Computed values

Compound  Space group  Functional  Result
KPb2F5  Cmcm  DFT-r2SCAN  electrons per atom (filled shells, F 2p) 5.7; band centre from the valence band top (filled shells, F 2p) -2.93 eV
GeNaNd3S7  P6_3  DFT-r2SCAN  bulk over shear modulus 1.90; longitudinal sound speed 4.95 km/s; transverse sound speed 2.76 km/s; mean sound speed 3.07 km/s; Debye temperature 325 K; minimum lattice thermal conductivity 0.73 W/(m K)
C8H24F6N2Tc  R-3  r2SCAN+rVV10  magnetic moment 0.1 μB per atom
C8H16CuF6N4O4V  P2/c  r2SCAN+rVV10  Neel temperature 8.5 K; mean field temperature 15 K; Curie Weiss temperature -10 K; magnon bandwidth 9.0 meV; fastest magnon speed 1.6 km/s; slowest magnon speed 0.81 km/s
ClPaRbTe2  P2_1/m  r2SCAN+rVV10  electron density of states mass 9.8 m_e; effective density of conduction states at 300 K 7.7e+20 per cm³; distance to the next conduction band of its spin 0.05 eV; hole density of states mass 21 m_e; effective density of valence states at 300 K 2.5e+21 per cm³; distance to the next valence band of its spin 0.05 eV
CuHfNi4  F-43m  DFT-r2SCAN  interband ε2 (3 eV) 13; interband ε2 (5 eV) 10
Ca3Ga2Ge4O14 (calcium gallogermanate)  C2  DFT-r2SCAN  electron effective mass 0.40 electron masses
CFe2Ge2Zr2  C2/m  DFT-r2SCAN  volume 15 Å³ per atom
CuSe2Te  Cm  r2SCAN+rVV10  permittivity at 633 nm (ε1) 5.4; permittivity at 633 nm (ε2) 13
Ir2Ni  Cmcm  DFT-r2SCAN  resistivity times mean free path along worst axis 11.0 ×10⁻¹⁶ Ω m²
Cl6HgNa2Tl  R3  r2SCAN+rVV10  magnetic moment 0.0 μB per atom
VZn15  P-6m2  DFT-r2SCAN  formation energy 0.0 eV per atom
FeNaO4Pb  Pmc2_1  r2SCAN+U  mean Bader basin volume (Na) 8.2 Å³; mean Bader basin volume (Pb) 13.6 Å³; mean Bader basin volume (Fe) 8.0 Å³; mean Bader basin volume (O) 13.6 Å³
VCrMnAl  F-43m  DFT-r2SCAN  bulk modulus 132 GPa
LaYNi4Sn2  P-6m2  DFT-r2SCAN  colour CIELAB (L*) 74; colour CIELAB (a*) 1; colour CIELAB (b*) 7; colour CIELAB (C*) 7
CaGaOY2  P4/mmm  DFT-r2SCAN  electrons per atom (filled shells, O 2p) 5.0; band centre from the Fermi level (filled shells, O 2p) -6.50 eV